Computed values

compound & system & theory & remark & result \\
\hline
clean TiN(100) & reaction [C6H5N]H* + AlH3(NMe3) → [C6H5N]AlH2(NMe3)* + H2 (AlH3(NMe3) = trihydrido(trimethylamine)aluminium) at a full inhibitor layer of aniline (bound by aniline → C6H6N* + ½ H2; 4.5 per nm²), A = 1.78 nm², P = 10 Pa & transition-state theory on r²SCAN+rVV10 & not checked against measurements; its electronic state is in doubt; with estimated vibrations & log10 of the net rate per site in s⁻¹ at 150 °C, for this reaction in the absence of competing ones -20.9; log10 of the net rate per site in s⁻¹ at 250 °C, for this reaction in the absence of competing ones -16.9; log10 of the net rate per site in s⁻¹ at 350 °C, for this reaction in the absence of competing ones -14.1 \\
a-SiO$_{2}$ with an OH site density of 4.1 sites/nm² & reaction O-[C3H9Si]* + Ru(EtCp)(NC4H4) → O-Ru(NC4H4)* + [C3H9Si]EtCp (Ru(EtCp)(NC4H4) = (ethylcyclopentadienyl)(pyrrolyl)ruthenium) at a full inhibitor layer of (dimethylamino)trimethylsilane (bound by SiMe3(NMe2) + H* → SiC3H9* + C2H7N; 2.8 per nm²), A = 1.45 nm², P = 10 Pa & transition-state theory on rev-vdW-DF2//r²SCAN+rVV10 & not checked against measurements; from a constrained structure, not a true saddle; one patch of a glass that a learned potential made; the final products' energy is unknown; the slab has a lower form; with estimated vibrations & log10 of the net rate per site in s⁻¹ at 150 °C, for this reaction in the absence of competing ones -50.4; log10 of the net rate per site in s⁻¹ at 250 °C, for this reaction in the absence of competing ones -41.2; log10 of the net rate per site in s⁻¹ at 350 °C, for this reaction in the absence of competing ones -34.9 \\
amorphous Al2O3 with 7.2 OH per nm² & reaction O-[C4H12NSi]* + MoCl5 → O-MoCl4* + [C4H12NSi]Cl at a full inhibitor layer of bis(dimethylamino)dimethylsilane (bound by SiMe2(NMe2)2 + H* → SiC4H12N* + C2H7N; 1.8 per nm²), 1.11 nm² cell, gas at 10 Pa & transition-state theory on r²SCAN+rVV10 & not checked against measurements; an unconfirmed saddle; one patch of a glass that a learned potential made; other bonds change too; the slab has a lower form; with estimated vibrations & log10 of the net rate per site in s⁻¹ at 250 °C, for this reaction in the absence of competing ones -5.3; log10 of the net rate per site in s⁻¹ at 400 °C, for this reaction in the absence of competing ones -4.4; log10 of the net rate per site in s⁻¹ at 550 °C, for this reaction in the absence of competing ones -3.8 \\
bare (110) face of tungsten & reaction [C2H5O]* + MoF6 → F* + [C2H5O]MoF5 at a full inhibitor layer of ethanol (bound by EtOH → C2H5O* + ½ H2; 6.7 per nm²), A = 1.48 nm², P = 10 Pa & transition-state theory on rev-vdW-DF2//r²SCAN+rVV10 & not checked against measurements; from a constrained structure, not a true saddle; the adsorbed precursor is ionized, so this holds only at about one per cell; the top may be a constrained point on the way into the layer; with estimated vibrations & log10 of the net rate per site in s⁻¹ at 250 °C, for this reaction in the absence of competing ones -4.0; log10 of the net rate per site in s⁻¹ at 400 °C, for this reaction in the absence of competing ones -1.0; log10 of the net rate per site in s⁻¹ at 550 °C, for this reaction in the absence of competing ones -0.5 \\
bare (0001) face of ruthenium & reaction Ru(tmm)(CO)3 → C7H5O3Ru* + H* (by C-H scission; Ru(tmm)(CO)3 = tricarbonyl(trimethylenemethane)ruthenium) at a full inhibitor layer of imidazole (bound by imidazole → C3H3N2* + ½ H2; 4.4 per nm²), A = 1.57 nm², P = 10 Pa & transition-state theory on r²SCAN+rVV10 & not checked against measurements; assumes that the H is carried off; from a constrained structure, not a true saddle; the inhibitors move aside, over an unknown barrier; the top may be a constrained point on the way into the layer; with estimated vibrations & log10 of the net rate per site in s⁻¹ at 150 °C, for this reaction in the absence of competing ones -7.8; log10 of the net rate per site in s⁻¹ at 250 °C, for this reaction in the absence of competing ones -6.5; log10 of the net rate per site in s⁻¹ at 350 °C, for this reaction in the absence of competing ones -5.7 \\
Si$_{0.5}$Ge$_{0.5}$(100) surface with each dimer's Si bearing OH and its Ge bearing H, on alternate sides of the dimer row & reaction O-H* + Ru(EtCp)2 → O-Ru(EtCp)* + EtCpH (Ru(EtCp)2 = bis(ethylcyclopentadienyl)ruthenium), A = 1.22 nm², P = 10 Pa & transition-state theory on rev-vdW-DF2//r²SCAN+rVV10 & this method missed its lab check on sticking probabilities; an upper limit; one random arrangement of the alloy & log10 of the net rate per site in s⁻¹ at 150 °C, for this reaction in the absence of competing ones -14.8; log10 of the net rate per site in s⁻¹ at 250 °C, for this reaction in the absence of competing ones -12.4; log10 of the net rate per site in s⁻¹ at 350 °C, for this reaction in the absence of competing ones -10.7; log10 of the net rate per site in s⁻¹ at 450 °C, for this reaction in the absence of competing ones -9.5 \\
θ-TaN(0001), with a full layer of NH in the places of the next N & reaction N-H* + Ru(EtCp)2 → N-Ru(EtCp)* + EtCpH (Ru(EtCp)2 = bis(ethylcyclopentadienyl)ruthenium), 0.89 nm² cell, gas at 10 Pa & transition-state theory on rev-vdW-DF2//r²SCAN+rVV10 & this method missed its lab check on sticking probabilities; a structure isn't fully relaxed; crowded by its periodic images; its electronic state is in doubt & log10 of the net rate per site in s⁻¹ at 150 °C, for this reaction in the absence of competing ones -28.7; log10 of the net rate per site in s⁻¹ at 250 °C, for this reaction in the absence of competing ones -23.2; log10 of the net rate per site in s⁻¹ at 350 °C, for this reaction in the absence of competing ones -19.4; log10 of the net rate per site in s⁻¹ at 450 °C, for this reaction in the absence of competing ones -16.7 \\
a-HfO$_{2}$ with an OH site density of 6.7 sites/nm² & reaction O-H* + Hf(NMe2)4 → O-Hf(NMe2)3* + HNMe2 (Hf(NMe2)4 = tetrakis(dimethylamido)hafnium) at a full inhibitor layer of 1-hexyne (bound by BuCCH + OH* → C6H9* + H2O; 5.0 per nm²), less one molecule per cell,, A = 1.19 nm², P = 10 Pa & transition-state theory on optB88-vdW//r²SCAN+rVV10 & not checked against measurements; a surface atom is drawn up, over an unknown barrier; an unconfirmed saddle; one patch of a glass that a learned potential made; the separated products may be too high; with estimated vibrations & log10 of the net rate per site in s⁻¹ at 150 °C, for this reaction in the absence of competing ones -12.2; log10 of the net rate per site in s⁻¹ at 250 °C, for this reaction in the absence of competing ones -10.9; log10 of the net rate per site in s⁻¹ at 350 °C, for this reaction in the absence of competing ones -10.0 \\